Formula & Symmetry & Case & Theory & Remark & Result \\
\hline
reaction Hf(HI)N* → HfN* + HI* on Hf/N-terminated HfN(100) & - & - & rev-vdW-DF2 & this method missed its lab check; the program warned about an electronic state; freeing the products takes more than this barrier; the saddle is mainly another motion than the bond's breaking; a reactant or product has no intact minimum & E$_{a}$ from the adsorbed reactant 0.23 eV \\
cadmoselite (CdSe) & - & W in an interstitial position & DD-RSH-CAM & a lower state may be missing; this method missed its lab check on levels & 0–0 transition energy for hole capture starting from charge state +2 1.72 eV; reorganization energy for hole capture by the q = +2 defect 0.63 eV; average vibrational quantum for hole capture by a center of charge +2 15 meV; Huang–Rhys factor (lower bound) for hole capture in the +2 charge state 40.9; classical hole capture barrier from the configuration coordinate diagram (initial charge +2) 0.47 eV; free-to-bound emission peak (radiative hole capture, initial q = +2) 1.09 eV \\
single gas-phase pair of neutral N and Cs atoms & - & lowest-energy spin-unrestricted solution found & scalar-relativistic r2SCAN & - & ⟨S²⟩ value at R = 1.1 Å 0.00; ⟨S²⟩ value at R = 1.2 Å 0.00; ⟨S²⟩ value at R = 1.3 Å 0.00; ⟨S²⟩ value at R = 1.4 Å 0.00; ⟨S²⟩ value at R = 1.5 Å 0.00; ⟨S²⟩ value at R = 1.6 Å 0.00 \\
gaseous [Cu(OH)]2 & - & - & ωB97M-V//PBE0-D3(BJ) & - & ground-spin-state multiplicity 1 \\
planar-constrained hexagonal h-GaN with 4.17% of the cations replaced by Mg and 2.08% by Nb & - & zero external stress, random alloy modelled by one Ga$_{45}$Mg$_{2}$NbN$_{48}$ SQS & r2SCAN+rVV10 & - & effective CN of N 3.6; average bond distance of N to its bonded neighbors 1.946 angstrom \\
clean CoSi$_{2}$(111) surface with Si–Co–Si trilayer termination & - & surface Si atom (bonded to 3 Co and 3 Si, and to C of the adsorbate; level with the adsorbate-free surface's top heavy atom) beside intact adsorbed CH2, θ = 0.91 nm⁻² & r2SCAN on r2SCAN+rVV10 geometries & - & initial-state Bader charge of Si (no core hole) 1.16 e; Si Bader charge (core-hole state, incl. hole charge) 0.18 e \\
an interstitial O2 molecule in amorphous In-Ga-Zn oxide (In:Ga:Zn = 10:1:1) & - & - & HSE06 (relaxed in HSE06) & a learned potential made the glass; not checked against measurements, and a related check on crystals missed & s.d. of the 0/-2 charge transition level (CTL) among sites beside voids 0.17 eV; s.d. of the -1/-2 charge transition level (CTL) among sites beside voids 0.30 eV \\
a-InGaZnO$_{4}$ model prepared by cooling at 3 K/ps & - & O atom (bonded to 2 In and 1 Ga; 2.89 Å from the defect) at an O vacancy holding two H (charge +2; as one H on metal and a hydroxyl; the missing O was bonded to 2 In and 1 Zn; nearest metals In at 2.1 Å, Zn at 2.1 Å, In at 2.2 Å, Ga at 2.9 Å and Zn at 3.4 Å) & r²SCAN & such values missed their lab check; a learned potential made the glass & ¹⁷O C_Q 4.98 MHz; EFG asymmetry parameter η 0.41 \\
rutile-type TiO$_{2}$–GeO$_{2}$ superlattice with (001) interfaces & - & period: 7 + 1 cation planes, stress: zero, space group: C2/m & GGA-PBEsol & not checked against measurements & lowest Γ-point optical phonon frequency (24-atom cell, no LO-TO splitting) 56 1/cm; maximum optical phonon frequency at Γ (24-atom cell, LO–TO splitting neglected) 798 1/cm \\
SiO$_{2}$ (amorphous, surface OH: 4.1 nm⁻²) & - & band of the rock of CH3 bonded to N (mixed with the antisymmetric N-C stretch of CH3 bonded to N; the 4th highest in wavenumber of 4 such; one mode per cell) at the reacting site after the step O-H* + O-Hf(C5H5)(NMe2)2* → (O)2Hf(C5H5)(NMe2)* + HNMe2 (earlier: HfCp(NMe2)3 binds at O-H and loses NMe2 as HNMe2), cell area 1.5 nm² & rev-vdW-DF2 & such values missed their lab check in r2SCAN+rVV10; one small patch, and a learned potential made the glass; the product may have lower forms & wave number (harmonic) 1037 1/cm \\
(111)-oriented TiN with O on every N site of the next growth layer and H attached to one of every three such O atoms & - & O atom (bonded to Ru) of intact adsorbed RuO4, θ = 1.08 nm⁻² & r2SCAN ΔSCF on r2SCAN+rVV10 geometries & not checked against measurements; an idealized termination; partly dissociated, with a bond stretched by over 18%; a bond of the surface opens; a charge-transfer final state, so the main line may lie higher & ΔBE(O 1s) vs. O bonded to Ru in RuO$_{4}$(g) (adsorbate-free surface work function Φ added) -5.64 eV; O 1s BE shift due to final-state effects, referenced to O bound to Ru in RuO$_{4}$ vapor (WF of the adsorbate-free surface added to the BE) -3.39 eV \\
the second transition state in the aqueous cleavage of the Si-O bond of Si(OH)3-OSiF3 (a cluster model of SiO2) by F⁻ & - & 3 further explicit waters, etchant at 1 mol/L, associative path; at this point: Si-O breaks & B3LYP-D4/C-PCM & - & distance between the central Si and the leaving O 2.294 angstrom; imaginary frequency (absolute value) 151 1/cm \\
amorphous mixed oxide of indium, gallium and zinc in the atomic proportions 4:2:3 & - & O atom (bonded to 1 In, 1 Ga and 2 Zn at 1.88 to 2.41 Å), pristine, quenched model 2 & r²SCAN & such values missed their lab check; a learned potential made the glass & ¹⁷O C_Q 2.53 MHz; EFG asymmetry parameter η 0.41 \\
lanthanum replacing hafnium paired with a vacancy of oxygen at the 180-degree domain wall on (100) in polar orthorhombic (Pca21) Hf$_{0.5}$Zr$_{0.5}$O$_{2}$ & - & tetragonal pattern of opposite sign on the two sides, aligned polar layers, cation types alternating layer by layer along c, two-site defect carrying charge +1 at (0, 0, 0) and (0.25, -0.25, -0.25) in the high-symmetry nonpolar cell, 3-coordinate O position, 1 defect per 51 Å² of DW & r2SCAN on r2SCAN+rVV10 geometries & not checked against measurements; the defect partly reverses its neighbours; the defect changes its form as the wall passes; uncorrected for its images' field, which can attract the wall & absolute energy difference between the two domains 0.201 eV \\
SiCl$_{3}$N(CH$_{3}$)$_{2}$/Mo$_{3}$Si(110) (Si-terminated) & - & - & detailed balance with unit sticking on rev-vdW-DF2 & this method missed its lab check on binding energies; an adsorbed state has a lower form, perhaps behind a barrier & lg(k$_{des}$/s⁻¹) at T = 200 °C 9.7; lg(k$_{des}$/s⁻¹) at T = 300 °C 11.0; lg(k$_{des}$/s⁻¹) at T = 400 °C 11.9 \\
zinc substituting for hafnium near the interface of amorphous HfO$_{2}$ on amorphous In$_{3}$GaZn$_{2}$O$_{8}$ & - & distance to interface 2 = 5.8 Å, in a-HfO$_{2}$, O coordination number 6 & HISS & one site in one model; shallow levels aren't counted & stable charge state q at E$_{F}$ = E$_{V}$ (amorphous In$_{3}$GaZn$_{2}$O$_{8}$) 0.00 e; stable charge state at the CBM of amorphous In$_{3}$GaZn$_{2}$O$_{8}$ -2 e \\
near-interfacial V_Si center in a HfO$_{2}$-on-Si(001) stack & - & at a depth of 3.1 Å in the Si from interface 1, between its upper (001) surface and HfO$_{2}$, site bound to 4 Si & HSE06 & one site in one model; includes a wider rearrangement of the stack; the carrier is trapped on other atoms nearby; not converged with the cell's size; this method missed its lab check & (+2/+1) charge transition level above the Si VBM 0.71 eV; trap level depth E$_{c}$ − E$_{t}$ for the +2/+1 transition, relative to E$_{c}$ of silicon 0.42 eV; E$_{t}$ − E$_{v}$ (+2/+1), a-HfO$_{2}$ 2.91 eV; E$_{CBM}$(a-HfO$_{2}$) − ε(+2/+1) 2.64 eV \\
gas-phase reaction HfCl3(OMe) → HfCl2(OMe) + Cl & - & - & a collision-limit estimate on ωB97M-V//PBE0-D3(BJ) & not checked against measurements & upper bound on log10(k∞/s⁻¹) at 200 °C -38.4; upper bound on log10(k∞/s⁻¹) at 300 °C -28.6; upper bound on log10(k∞/s⁻¹) at 400 °C -21.7 \\
gas-phase dissociative electron attachment e⁻ + IrCp(PH3) → Ir(PH3)⁻ + Cp & - & - & B2GP-PLYP-D3(BJ)//ωB97X-D3(BJ) & not checked against measurements; a ground state's spin is unsure & thermodynamic threshold energy at 0 K 2.67 eV \\
(10-10)-oriented AlN whose outermost Al atoms each carry one NH$_{2}$ and whose outermost N atoms each carry one H & - & Al atom (in C2H5Al; bonded to C, and to 3 N of the surface) of the adsorbed product of the step N-H* + N-AlEt2* → (N)2AlEt* + C2H6 (earlier: AlEt3 monomer binds at N-H and loses Et as C2H6), θ = 1.08 nm⁻² & PBEsol ΔSCF on r2SCAN+rVV10 geometries & its lab check passed, but had no case like this; its calibration, in a metal, may not carry over; the product may have lower forms & Al 2p3/2 BE (vs. E$_{vac}$ of the adsorbate-free surface, one-point calibration to experiment) 77.29 eV \\
bare m-HfO$_{2}$(-111) surface & - & Cl atom (bonded to Hf, and to 2 Hf of the surface) of intact adsorbed HfCl4, θ = 0.76 nm⁻² & r2SCAN on r2SCAN+rVV10 geometries & partly dissociated, with a bond stretched by over 18% & initial-state Bader charge of Cl (no core hole) -0.72 e; Cl Bader charge (core-hole state, incl. hole charge) 0.00 e; adsorbate's uptake of Bader electrons in response to core ionisation (overstates the charge transfer) 0.20 \\
SnF$_{3}$Cl → SnF$_{2}$Cl + F (gas phase) & - & - & r2SCAN-D4//ωB97X-D3(BJ) & not checked against measurements & BDE(0 K) 4.50 eV \\
(0001) face of bare cobalt & - & ordered monolayer of the carboxylic acid C12H24O2 (R-COOH → RCOO* + ½ H2, R = undecyl), Γ = 4.76 molecules nm⁻², 1/cell & rev-vdW-DF2 & this kind of calculation missed its lab check; such changes were mostly too negative & ΔΦ -1.52 eV \\
4H-CSi & P6$_{3}$mc & Zn substituting for Si, 4H polytype, charge -1, spin 1/2, on the hexagonal site of Si, about Cs symmetry, nucleus: C with 3 Si at 1.82 to 1.83 Å and 1 Zn at 2.00 Å, 3.35 Å from the atom with the most spin, mean of 2 alike & DD-PBE0 on HSE06 geometries & - & A$_{iso}$(¹³C) 6.32 MHz; b(¹³C) (where A∥ = a + 2b) 7.38 MHz; spin-up minus spin-down electron count in the atom's Voronoi cell 0.071 electrons \\
one Li atom on free-standing monolayer 1H-WS2 with two neighbouring S vacancies in the upper face & - & - & rev-vdW-DF2 on r2SCAN+rVV10 geometries & the same calculation in r2SCAN+rVV10 missed its lab check & adsorption energy at the most stable site, relative to the isolated atom (positive = bound) 2.33 eV; energy at the penetration transition state, referenced to the free atom 2.82 eV; energy of the most strongly bound site measured from the adatom state on the pristine sheet -1.04 eV; energy change from an adatom on the pristine sheet to the transition state for crossing the sheet 4.11 eV \\
Hf-substituted perovskite SrTiO$_{3}$ (4 Hf on Ti sites per 8 formula units) & - & Cc (No. 9), one stress-free SQS cell, pseudocubic setting with a ≤ b ≤ c & r2SCAN+rVV10 & not checked against measurements & a-axis length 3.969 angstrom; lattice parameter b 4.005 angstrom; lattice parameter c 4.005 angstrom; V$_{f}$.u. 63.65 Å^3; mean interoctahedral B–X–B bond angle 164.4 deg; maximum lattice angle deviation from 90° 0.2 deg \\
Sb-substituted InGaZnO$_{4}$ (R3m, 25% of the Zn sublattice, 3.1×10²¹ cm⁻³) & - & crystal with separate Ga and Zn layers, neutral dopants in a periodic supercell, undoped r2SCAN lattice parameters, C$_{s}$ site symmetry, without SOC & LAK on r2SCAN geometries & not checked against measurements; its carriers are neither clearly free nor bound; the conduction band edge is ill-defined & ΔE of the lowest split CBM level (doped minus undoped) -1.492 eV; spectral weight of the lowest level of the split conduction band edge 48 %; doping-induced energy shift of the second level from the bottom of the split CB edge manifold 0.924 eV; Bloch spectral weight of the next-to-lowest level of the split CB edge 48 % \\
tin silicate model compound Si(OH)$_{3}$-OSn(OH)$_{3}$ undergoing Si–O cleavage by OH⁻ in aqueous medium & - & microsolvated by 3 extra waters, 1 mol/L etchant, associative route & PBE0-D3(BJ)/SMD//B3LYP-D4 & this method missed its lab check; the metal has fewer neighbors than in many solids, so may react far more easily than its film; the metal may hold too few waters; forms with a further bridge, which can be much lower, were left out & ΔG‡ at 25 °C (maximum rise in G from the reactants or any prior minimum) 96.6 kJ mol⁻¹; lg(k/s⁻¹) per bond from Eyring theory at 25 °C and c(etchant) = 1 mol/L -4.1 \\
the aqueous cleavage of the Si-Si bond of SiHF-Si on an edge of a ten-atom cage cut from silicon and capped with H, as on a (100) face (a cluster model of silicon) by HF & - & 3 further explicit waters, etchant at 1 mol/L, associative path & PBE0-D3(BJ)/SMD//B3LYP-D4 & this method missed its lab check; in ωB97M-V/SMD it lies below a neighboring minimum, so is no barrier from that side & G(TS1) − G(separated reactants) for Si–F bond formation with H transfer at 25 °C 34.4 kJ mol⁻¹; free energy of the third activated complex (H transfer) relative to the sum of the individual reactant free energies at 25 °C 63.0 kJ mol⁻¹ \\
wurtzite GaN with Lu on 8.33% of the cation sites & - & (0001) film at +2% biaxial strain, one quasi-random Ga44Lu4N48 cell, single domain & r2SCAN+rVV10 & not checked against measurements & elastic stiffness C$_{11}$ 301 GPa; elastic stiffness C$_{12}$ 111 GPa; elastic stiffness C$_{13}$ 100 GPa; elastic stiffness C$_{33}$ 305 GPa; elastic stiffness C$_{44}$ 93 GPa \\
gaseous MoBr(CO)2⁺ & - & triplet, cation of: bromodicarbonylmolybdenum & PBE0-D3(BJ)//ωB97X-D3(BJ) & a ground state's spin is unsure & electronic energy difference E(quintet) − E(triplet) 0.27 eV \\
gaseous ScEtCl2 & - & name: dichloro(ethyl)scandium & ωB97X-D3(BJ) & - & ZPE correction 1.791 eV \\